Simulation summary

- amorphous Ga-Zn oxide (Ga:Zn = 1:5), O atom (bonded to 3 Zn; 3.14 Å from the defect) at an O vacancy (charge 0; the missing O was bonded to 1 Ga and 3 Zn; nearest metals Zn at 1.6 Å, Ga at 1.6 Å, Zn at 2.4 Å, Zn at 2.4 Å and Ga at 3.2 Å): DFT-r2SCAN (remark: such values missed their lab check; a learned potential made the glass) ¹⁷O QCC (C_Q) 4.00 MHz, EFG asymmetry parameter η 0.50
- indium zinc oxide (amorphous, 2 In per 1 Zn), O atom (bonded to 1 In and 2 Zn at 1.92 to 2.17 Å), melt-quench model no. 3, without defects: DFT-r2SCAN (remark: such values missed their lab check; a learned potential made the glass) ¹⁷O QCC (C_Q) -1.99 MHz, EFG asymmetry parameter η 0.69
- amorphous In-Zn oxide (In:Zn = 1:5), O atom (bonded to 4 Zn; 2.79 Å from the defect) at an O vacancy holding one H (charge -1; as H on metal; the missing O was bonded to 4 Zn; nearest metals Zn at 1.9 Å, Zn at 1.9 Å, Zn at 2.0 Å, Zn at 2.5 Å and In at 3.0 Å): LAK on r2SCAN geometries (remark: such values missed their lab check; a learned potential made the glass; it may ionize in a larger cell; metals trap two of the electrons, and in HSE06 such forms are almost never as stable as charge +1) ¹⁷O QCC (C_Q) 3.54 MHz
- amorphous Ga-Zn oxide (Ga:Zn = 5:1), O atom (bonded to 3 Ga; 3.15 Å from the defect) at interstitial H (charge +1; as a hydroxyl; nearest metals Ga at 2.4 Å, Ga at 2.5 Å, Ga at 2.5 Å, Zn at 3.0 Å and Ga at 3.1 Å): HSE06 on r2SCAN geometries (remark: such values missed their lab check; a learned potential made the glass) ¹⁷O QCC (C_Q) 6.72 MHz
- indium zinc oxide (amorphous, 1 In per 2 Zn), O atom (neighbours Zn at 1.92 Å (which has 4 O), Zn at 1.97 Å (4 O), Zn at 1.99 Å (4 O), In at 2.22 Å (6 O); 3.55 Å from the defect) at an O vacancy (charge 0; the missing O was bonded to 4 Zn; nearest metals Zn at 1.6 Å, Zn at 1.7 Å, Zn at 1.8 Å, Zn at 2.4 Å and Zn at 3.4 Å): DFT-r2SCAN (remark: such values missed their lab check; a learned potential made the glass; the sign means little, as η is near 1) ¹⁷O QCC (C_Q) -1.41 MHz, EFG asymmetry parameter η 0.97
- amorphous oxide with a metal composition of In:Ga:Zn = 2:3:1, O atom (bonded to 1 In, 1 Ga and 1 Zn at 1.88 to 2.12 Å), melt-quench model no. 3, without defects: HSE06 on r2SCAN geometries (remark: such values missed their lab check; a learned potential made the glass) ¹⁷O QCC (C_Q) -3.75 MHz
- amorphous oxide with a metal composition of In:Ga:Zn = 2:1:2, O atom (bonded to 3 In and 1 Ga; 2.82 Å from the defect) at interstitial H (charge -1; as a hydroxyl; nearest metals In at 2.6 Å, In at 2.6 Å, Zn at 2.8 Å, In at 2.9 Å and Zn at 3.1 Å): HSE06 on r2SCAN geometries (remark: such values missed their lab check; a learned potential made the glass; it may ionize in a larger cell; metals trap two of the electrons, and in HSE06 such forms are almost never as stable as charge +1) ¹⁷O QCC (C_Q) -2.85 MHz
- amorphous oxide with a metal composition of In:Ga:Zn = 3:1:1, O atom (bonded to 2 In and 1 Ga; 2.56 Å from the defect) at an O vacancy holding one H (charge +1; as H on metal; the missing O was bonded to 2 In, 1 Ga and 1 Zn; nearest metals Ga at 1.7 Å, In at 2.2 Å, In at 2.3 Å, Zn at 2.7 Å and Ga at 3.2 Å): DFT-r2SCAN (remark: such values missed their lab check; a learned potential made the glass; includes a lasting rearrangement of the glass) ¹⁷O QCC (C_Q) 5.71 MHz, EFG asymmetry parameter η 0.25